{"formula": "CH3NC(CH3)NCH2* dissociation to CH3NC(CH3)NCH* + H* at the (0001) surface of cobalt", "xc": "harmonic transition-state theory on r2SCAN+rVV10//rev-vdW-DF2", "remark": "the same calculation in rev-vdW-DF2 missed its lab check on barriers", "log10 kf(200 °C) in s⁻¹": 11.6, "log10 kf(300 °C) in s⁻¹": 11.9, "log10 kf(400 °C) in s⁻¹": 12.1, "common logarithm of the rate constant of the back reaction in s⁻¹ per site, at 300 °C and unit coverages": 8.7, "log10 of the reactive sticking coefficient at 300 °C": 0.0}
{"formula": "clean Ru(0001) surface", "case": "bis(cyclopentadienyl)ruthenium adsorbed on a full inhibitor layer of butanethiol (bound by BuSH → C4H9S* + ½ H2; 5.7 per nm²), in-plane cell area 1.57 nm², pressure of the gas 10 Pa", "xc": "transition-state theory on optB88-vdW//r2SCAN+rVV10", "remark": "not checked against measurements; with estimated vibrations", "log10 of the equilibrium site occupancy (fraction of sites) by the intact molecule at 250 °C, neglecting reactions": -5.9}
{"formula": "clean Cu(111) surface", "case": "MoO2Cl2 adsorbed on a full inhibitor layer of ethanol (bound by EtOH → C2H5O* + ½ H2; 4.7 per nm²), less one molecule per cell,, surface cell area 1.48 nm²", "xc": "transition-state theory on rev-vdW-DF2//r2SCAN+rVV10", "remark": "not checked against measurements; a better pose may have been missed; the inhibitors move aside, over an unknown barrier; with estimated vibrations", "Arrhenius E_des for intact molecular desorption at 400 °C [eV]": 1.18, "log10 of the rate coefficient for molecular desorption in s⁻¹ at 250 °C": 6.0, "log10 of the rate coefficient for molecular desorption in s⁻¹ at 400 °C": 8.6, "log10 of the rate coefficient for molecular desorption in s⁻¹ at 550 °C": 10.2}
{"formula": "gaseous Mo(CH2CHCHCH2)3", "case": "10 Pa in 100 Pa of N2", "xc": "unimolecular rate theory on ωB97M(2)//PBE0-D3(BJ)", "remark": "the same calculation in ωB97M-V missed its lab check on main-group rates; the fastest channel needs a change of spin, so may be far slower; far from the other functionals; a ground state's spin is unsure", "log k upper limit (base 10, k in s⁻¹) for total one-step unimolecular decomposition at 100 °C": -7.0, "log k upper limit (base 10, k in s⁻¹) for total one-step unimolecular decomposition at 200 °C": -1.0, "log k upper limit (base 10, k in s⁻¹) for total one-step unimolecular decomposition at 300 °C": 2.9, "log k upper limit (base 10, k in s⁻¹) for total one-step unimolecular decomposition at 400 °C": 5.4, "temperature at which the upper bound on the total single-step unimolecular decomposition rate constant reaches 0.01 s⁻¹ [°C]": 180}
{"formula": "gaseous WOCl4(C2H4)", "case": "name: tetrachloro(ethylene)oxotungsten", "xc": "binary-encounter-Bethe (BEB) theory on Hartree-Fock orbitals with an ωB97M-V threshold", "remark": "not checked against measurements; Hartree-Fock's electronic state may differ from DFT's", "electron-impact ionisation rate coefficient for Maxwellian electrons at kT = 2 eV [m³/s]": 2.6e-16, "electron-impact ionisation rate coefficient for Maxwellian electrons at kT = 3 eV [m³/s]": 2.8e-15, "electron-impact ionisation rate coefficient for Maxwellian electrons at kT = 5 eV [m³/s]": 2.2e-14, "electron-impact ionisation rate coefficient for Maxwellian electrons at kT = 10 eV [m³/s]": 1.3e-13}
{"formula": "clean W(110) surface", "case": "reaction thiophene → C4H4S* (with its ring open), surface cell area 1.13 nm²", "xc": "optB88-vdW//r2SCAN+rVV10", "remark": "r2SCAN+rVV10 missed its lab check on barriers; the saddle may be that of another motion", "ΔE‡ (from the adsorbed state) [eV]": 0.07, "ΔETS (vs. separated reactants) [eV]": -2.47}
{"formula": "WCl5* on Si-terminated t-WSi2(112)", "xc": "rev-vdW-DF2", "remark": "this method missed its lab check", "adsorption energy ΔE_ads (exothermic negative) [eV]": -2.90, "formation energy referenced to solid W and gas-phase HCl and H2 [eV]": -3.60}
{"formula": "SiF2I adsorbed on C54-TiSi2(111) with Si termination", "xc": "rev-vdW-DF2", "nearest-neighbour Si_ads–Ti_surf distance [Å]": 2.56, "nearest-neighbour distance from adsorbate Si to surface Si [Å]": 2.83, "nearest-neighbour I_ads–Si_surf distance [Å]": 2.91, "intra-adsorbate F–Si bond length [Å]": 1.62, "intra-adsorbate Si–I bond length [Å]": 2.66}
{"formula": "dissociation of adsorbed Si3H8 into adsorbed SiH3SiH2SiH2 and H on Ni/Si-terminated NiSi(010) (b < a < c setting)", "xc": "RPBE//rev-vdW-DF2", "remark": "an adsorbate has partly split; the barrier may be too low, as DFT didn't follow the whole path", "intrinsic activation energy of the surface step, from the adsorbed reactant [eV]": 0.28}
{"formula": "SiC (silicon carbide)", "sg": "P6_3mc", "case": "polytype 4H, shear plane (11-22), shear direction [11-2-3], other σij = 0", "xc": "HSE06 on r2SCAN geometries", "remark": "on a coarse k-mesh that may miss the band edges", "band gap at the r2SCAN maximum stress [eV]": 0.00}
{"formula": "Si(CH3)2(OC(CF3)(CHC(CF3)(O)))* dissociation to CH3* + Si(CH3)(OC(CF3)(CHC(CF3)(O)))* on the (111) facet of iridium", "xc": "harmonic transition-state theory on rev-vdW-DF2", "remark": "this method missed its lab check on barriers", "log10 kf(200 °C) in s⁻¹": 8.3, "log10 kf(300 °C) in s⁻¹": 9.0, "log10 kf(400 °C) in s⁻¹": 9.4, "common logarithm of the rate constant of the back reaction in s⁻¹ per site, at 300 °C and unit coverages": 4.7}
{"formula": "amorphous Al2O3 with 7.2 OH groups/nm²", "case": "surface Al atom (bonded to 5 O, and to Cl of the adsorbate; 1.9 Å below the adsorbate-free surface's top heavy atom) beside intact adsorbed InCl3, adsorbed at a surface density of 0.90 × 10¹⁴ per cm²", "xc": "r2SCAN ΔSCF on r2SCAN+rVV10 geometries", "remark": "its lab check passed, but had no case like this; one small patch, and a learned potential made the glass; the surface is metastable, as it has a lower form; a bond of the surface opens", "aluminum 2p3/2 core-electron binding energy shift (ΔCEBE) from the same level in the substrate [eV]": 0.65, "initial-state contribution to the Al 2p3/2 core-level shift relative to the substrate peak [eV]": 0.69, "final-state relaxation term in BE(Al 2p3/2) − BE(substrate Al 2p3/2) [eV]": -0.04}